Calculated properties

formula; space group; functional; average distance from Pt to its 4 nearest neighbors [angstrom]; average distance from Pd to its 4 nearest neighbors [angstrom]
Pd2PtB2; #5; r2SCAN; 2.141; 2.208